First-principles data

| Crystal | System | Theory | Remark | Result |
|---|---|---|---|---|
| a-HfO2 (6.7 OH/nm²) with 1.7 HF/nm² adsorbed | 1.20 nm² supercell | r2SCAN+rVV10 | a rebuilt layer, which a real surface needn't reach; from a provisional projection; one patch of a glass that a learned potential made | mean ICOHP of the intact Hf–O back bonds before modification, for surface Hf bonded to 1 F of the added atoms -4.81 eV; avg. ICOHP (Hf–O back bonds, intact), after modification, surface Hf bound to 1 added F -4.39 eV |
| initially bare amorphous InGaZnO4, after adsorbing 6.0 HF per nm² | 1.16 nm² cell | r2SCAN+rVV10 | a rebuilt layer, which a real surface needn't reach; from a provisional projection; one patch of a glass that a learned potential made | mean ICOHP of the intact Ga–O back bonds before modification, for surface Ga bonded to 1 F of the added atoms -5.79 eV; avg. ICOHP (Ga–O back bonds, intact), after modification, surface Ga bound to 1 added F -5.05 eV |
| hydroxylated α-cristobalite SiO2(101) (4.9 single silanols/nm²) after adsorption of 1.2 HCl/nm² | 1.63 nm² supercell | r2SCAN+rVV10 | from a provisional projection | mean ICOHP of the intact Si–O back bonds before modification, for surface Si bonded to 1 Cl of the added atoms -8.97 eV; avg. ICOHP (Si–O back bonds, intact), after modification, surface Si bound to 1 added Cl -8.92 eV |
| (010) surface of β-Ga2O3, hydroxylated with 5.8 terminal and 5.8 bridging OH groups per nm², following adsorption of 4.4 HF per nm² | 1.37 nm² supercell | r2SCAN+rVV10 | from a provisional projection | mean ICOHP of the intact Ga–O back bonds before modification, for surface Ga bonded to 1 F of the added atoms -4.88 eV; avg. ICOHP (Ga–O back bonds, intact), after modification, surface Ga bound to 1 added F -4.68 eV |